## H interstitial in the interfacial region of HfO₂ on In-terminated (001) InAs, 0.8 Å into the amorphous HfO2 from interface 1, the upper cation-terminated (001) face of InAs against HfO2, bonded to 1 O at charge +1, bonded to 1 Hf + 1 In at charge -1
r2SCAN results
remark: one site in one model; one charge is only metastable; the same calculation in HSE06 missed its lab check
transition level above valence band of InAs (+1/-1): 1.04 eV